the elementary step Mo(NH2)F3* → Mo(NH2)F2* + F* on β-Mo2N(001) (Mo/N termination) was studied in r2SCAN+rVV10//rev-vdW-DF2 (remark: the same calculation in rev-vdW-DF2 missed its lab check; may include the slab's own magnetism; an earlier saddle may be higher), where its activation barrier from the adsorbed reactant equals 1.16 eV.
Within r2SCAN+rVV10//rev-vdW-DF2, cleavage of fluorine from surface-bound SiF3I, with SiF2I and F both staying adsorbed, on C54-TiSi2(111) terminated by silicon (remark: the same calculation in rev-vdW-DF2 missed its lab check; a lower path, on which other bonds change too, may exist; only an estimate, as no saddle converged) is found to have an activation barrier from the adsorbed reactant of 0.86 eV and an energy of the transition state relative to the gas-phase reactant of 0.51 eV.
the reaction Ru(tmm)(CO)3* → Ru(CH2C(CH)CH2)(CO)3* + H* on Ru(0001) precovered with 7.5 NH per nm² (1.59 nm² cell, tmm: trimethylenemethane) was studied in RPBE//rev-vdW-DF2 (remark: the reactant is unbound in this method, so this means little), where its activation barrier from the adsorbed reactant equals 0.50 eV.
the loss of one H atom from adsorbed NH2NH to the N/Ti-terminated TiN(100) surface, leaving NH2N* and H* was studied in r2SCAN+rVV10//rev-vdW-DF2 (remark: the same calculation in rev-vdW-DF2 missed its lab check), where its activation barrier from the adsorbed reactant equals 1.52 eV.
the loss of one H atom from adsorbed CH3CHCH2 to the Al/Co-terminated CoAl(110) surface, leaving CH2CHCH2* and H* was studied in r2SCAN+rVV10//rev-vdW-DF2 (remark: the same calculation in rev-vdW-DF2 missed its lab check; the slab's lower magnetic state isn't used), where its activation barrier from the adsorbed reactant equals 0.54 eV and its energy of the transition state relative to the gas-phase reactant equals -1.13 eV.
Within rev-vdW-DF2, the dissociation of adsorbed MoO2Br2 into adsorbed MoO2Br and Br on O-covered, Si-terminated tetragonal MoSi2(112) (12.1 O nm⁻²) (surface cell area 1.24 nm²) (remark: this method missed its lab check on clean surfaces' barriers; the surface itself rearranges; the layer rearranges into a higher form than its reference, and a lower one may exist; it may split as it lands; the layer has a lower arrangement that the search missed; may include a further rebuilding of the surface) is found to have an activation barrier from the adsorbed reactant of 1.95 eV.
the reaction C6H6* → CHCHCHCHCHCH* on Rh(111) was studied in RPBE//rev-vdW-DF2, where its activation barrier from the adsorbed reactant equals 1.50 eV and its energy of the transition state relative to the gas-phase reactant equals 0.89 eV.
the reaction EtCpH* → (EtCp)* + H* on Al/Ir-terminated IrAl(110) (EtCpH: 1-ethylcyclopentadiene) was studied in rev-vdW-DF2 (remark: this method missed its lab check), where its activation barrier from the adsorbed reactant equals 1.01 eV and its energy of the transition state relative to the gas-phase reactant equals -1.08 eV.
the elementary step CH2NCH2* + * → CH2N* + CH2* on tetragonal WSi2(112) with Si termination was studied in RPBE//rev-vdW-DF2 (remark: the surface itself rearranges), where its activation barrier from the adsorbed reactant equals 2.04 eV.
Within RPBE//rev-vdW-DF2, SiCl3CH2CHCH2(a) → CH2CHCH2(a) + SiCl3(a) at the Si-terminated CoSi2(111) surface (remark: the reactant is unbound in this method, so this means little) is found to have an activation barrier from the adsorbed reactant of 1.53 eV.
SiH3I* -> SiH3* + I* on IrSi(011) with Si termination, in the b < a < c setting was studied in RPBE//rev-vdW-DF2 (remark: the saddle has no imaginary mode on a rigid slab; it probably has a faster way to split; the saddle is mainly another motion than the bond's breaking; the reactant is unbound in this method, so this means little), where its activation barrier from the adsorbed reactant equals 0.06 eV.
the elementary step Ta(CH3O)3(NH3)(ad) → Ta(CH3O)2(NH3)(ad) + CH3O(ad) on ε-TaN(10-11) terminated by N atoms was studied in optB88-vdW//rev-vdW-DF2 (remark: the same calculation in rev-vdW-DF2 missed its lab check), where its activation barrier from the adsorbed reactant equals 0.48 eV.
CH3N(C)CH3* → CH3N(C)CH2* + H* on Co(0001) was studied in optB88-vdW//rev-vdW-DF2 (remark: the same calculation in rev-vdW-DF2 missed its lab check), where its activation barrier from the adsorbed reactant equals 1.30 eV.
the reaction Al(CH3CH(CH2)CH3)(iPr-amd)* → Al(iPr-amd)* + CH3CH(CH2)CH3* on Al-terminated θ-CuAl2(001) (iPr-amd: N,N'-diisopropylacetamidinate) was studied in rev-vdW-DF2 (remark: this method missed its lab check; the saddle has no imaginary mode on a rigid slab), where its activation barrier from the adsorbed reactant equals 0.79 eV.
the reaction AlH3(N(CH3)3)* → AlH3* + N(CH3)3* on Al-terminated γ-TiAl(110) was studied in optB88-vdW//rev-vdW-DF2 (remark: the same calculation in rev-vdW-DF2 missed its lab check), where its activation barrier from the adsorbed reactant equals 0.97 eV and its energy of the transition state relative to the gas-phase reactant equals -0.85 eV.
Within RPBE//rev-vdW-DF2, the reaction Mo(acac)* → Mo(CH3C(O)CHC(CH2)O)* + H* on Mo(321) (acac: acetylacetonate) is found to have an activation barrier from the adsorbed reactant of 0.46 eV.
the reaction Ru(cyclo[C(CHCH3)CHCHCHCH])(EtCp)* → Ru(EtCp)* + cyclo[C(CHCH3)CHCHCHCH]* on Al-terminated RuAl(100) was studied in r2SCAN+rVV10//rev-vdW-DF2 (remark: the same calculation in rev-vdW-DF2 missed its lab check; a bond is so stretched that an adsorbate may be little more than its pieces), where its activation barrier from the adsorbed reactant equals 0.21 eV.
decomposition of adsorbed CHNH to adsorbed CH and adsorbed NH on the W(110) surface was studied in optB88-vdW//rev-vdW-DF2 (remark: the same calculation in rev-vdW-DF2 missed its lab check), where its activation barrier from the adsorbed reactant equals 0.47 eV.
Within RPBE//rev-vdW-DF2, the reaction Ir(MeCp)(chd)* → Ir(chd)* + (MeCp)* on Ir(111) (chd: 1,3-cyclohexadiene) (remark: the path may rise further; only an estimate, as no saddle converged; the reactant is unbound in this method, so this means little) is found to have an activation barrier from the adsorbed reactant of 1.01 eV.
Within rev-vdW-DF2, the reaction C2H2* → 2 CH* on Al/Ni-terminated NiAl(110) (remark: this method missed its lab check) is found to have an activation barrier from the adsorbed reactant of 1.49 eV and an energy of the transition state relative to the gas-phase reactant of -0.66 eV.
Within RPBE//rev-vdW-DF2, the reaction cyclo[CH(SiCl)CHCHCHCH]* → cyclo[CH(Si)CHCHCHCH]* + Cl* on Si-terminated MnP-type RhSi(011) (axes b < a < c) is found to have an activation barrier from the adsorbed reactant of 0.00 eV.
the reaction C2H4* → CH2CH* + H* on Al/Sc-terminated Al3Sc(111) precovered with 13.8 N per nm² (1.16 nm² cell) was studied in RPBE//rev-vdW-DF2 (remark: the surface itself rearranges; the layer rearranges into a lower form than its reference; the layer has a lower arrangement that the search missed; the barrier may be too high, as the path starts above the reactants' lowest state; counts from the reactant's rearranged layer; the top may be too high, as its layer is in a higher form than the reactant's; the layer is metastable), where its activation barrier from the adsorbed reactant equals 2.26 eV.
the reaction cyclo[CH2CH2CH2CHCH]* → cyclo[CH2CH2CHCHCH]* + H* on Si-terminated NiSi2(111) was studied in optB88-vdW//rev-vdW-DF2 (remark: the same calculation in rev-vdW-DF2 missed its lab check), where its activation barrier from the adsorbed reactant equals 1.06 eV and its energy of the transition state relative to the gas-phase reactant equals -0.22 eV.
Within rev-vdW-DF2, the reaction ring-C6* → chain-C6* on Si-terminated PtSi(011) (axes b < a < c) (chain-C6: a chain of bare carbon atoms, ring-C6: a ring of bare carbon atoms) (remark: this method missed its lab check; the surface itself rearranges) is found to have an activation barrier from the adsorbed reactant of 0.42 eV.